Computed values

With r2SCAN, we obtain for U3Co4Ge7 in I4/mmm a magnetic moment of 0.1 μB per atom.
Calculations on magnesium in an interstitial position (Mg_i) in CdI2-type silicon(IV) sulfide with a hydrogen-like model (on r2SCAN+rVV10's band mass) (remark: a hydrogen-like estimate) yield a defect's donor level, below the conduction-band bottom of 0.06 eV and a defect's deepest level, from the nearer band edge of 0.23 eV.
Calculations on potassium calcium triiodide in #63 with HSE06 yield a magnetic moment of 0.0 μB per atom.
With r2SCAN, we obtain for HgAu2GeSeS3 in #8 a density of 7.17 g/cm³, an energy above competing phases of 107 meV/atom and a cohesive energy of 2.96 eV/atom.
With r2SCAN, we obtain for LiTiIrAl in #216 a volume of 14 Å³ per atom.
With r2SCAN, we obtain for Sc17Mo3TcO36 in #1 a computed band gap of 0.3 eV.
With the study of a defect (r2SCAN, against HSE06's band edges), we obtain for iron in an interstitial position (Fe_i) in dimagnesium silicide in #225 a defect's formation energy in mid-gap, under the growth that favours it of 1.57 eV and an interstitial's formation energy in mid-gap, from its element of 1.48 eV.
Calculations on the (001) surface plane of epsilon-copper(I) antimonide with PBEsol yield a work function of 4.5 eV.